Within r²SCAN, SrAlBi2 [P4/mmm, no. 123] is found to have a crystallographic density D_x of 7.473 g cm⁻³, an average nearest-neighbor distance of 3.452 Å, a unit-cell edge length a of 4.969 Å, a c-axis lattice parameter of 4.793 Å and an Al-site bond length averaged over the 12 nearest neighbours of 3.472 Å.
Within r²SCAN, SrMoWS6 [C2/c, no. 15] is found to have a heat of formation of -0.96 eV atom⁻¹.
BeCuGaSe3 [Cc, no. 9] (+1% biaxial strain in the (001) plane) was studied in r²SCAN, where its electron band mass equals 0.16 mₑ.
Within SevenNet-l3i5 (machine-learned potential), EuCuSCl [P4/nmm] is found to have a heat of formation of -1.34 eV atom⁻¹.